DFT results

We ran DFT-HSE06 on a complex of tin replacing gallium and the oxygen self-interstitial in monoclinic Ga₂O₃ (charge 0, spin 1/2, on the Ga site with 6 O at a mean 2.00 Å, about C1 symmetry, nucleus: Sn with 7 O at 2.04 to 2.20 Å, part of the defect, 2.2 Å from the atom with the most spin) (remark: this charge is never the stable one; the isotropic part lacks core polarization) and found that its ¹¹⁹Sn isotropic hyperfine parameter is 380 MHz and its anisotropic ¹¹⁹Sn hyperfine coupling constant b (A∥ = a + 2b) is 12.6 MHz.

We ran DD-PBE0 on HSE06 geometries on rhodium replacing tin in tetragonal rutile SnO₂ (charge 0, spin 1/2, about D2h symmetry, nucleus: Sn with 6 O at 2.05 to 2.10 Å, 3.7 Å from the atom with the most spin, mean of 4 alike) (remark: the isotropic part lacks core polarization) and found that its ¹¹⁹Sn isotropic hyperfine parameter is 31.3 MHz and its anisotropic ¹¹⁹Sn hyperfine coupling constant b (A∥ = a + 2b) is 0.90 MHz.

We ran DFT-HSE06 on a complex of tin replacing hafnium and tungsten replacing hafnium in baddeleyite-type HfO₂ (charge 0, spin 1, about C1 symmetry, nucleus: Sn with 7 O at 2.03 to 2.35 Å, part of the defect, 3.41 Å from the atom with the most spin) (remark: the isotropic part lacks core polarization) and found that its ¹¹⁹Sn isotropic hyperfine parameter is -407 MHz and its anisotropic ¹¹⁹Sn hyperfine coupling constant b (A∥ = a + 2b) is -4.44 MHz.

When the tin–vacancy pair in C (Fd3̄m) (charge +1, spin 1/2, about C2h symmetry, nucleus: Sn with 6 C at 2.09 to 2.10 Å, part of the defect, 2.09 Å from the atom with the most spin) is calculated with PBEsol on HSE06 geometries (remark: not a gapped ground state in this method; the isotropic part lacks core polarization), the ¹¹⁹Sn isotropic hyperfine parameter is 537 MHz and the anisotropic ¹¹⁹Sn hyperfine coupling constant b (A∥ = a + 2b) is -16.0 MHz.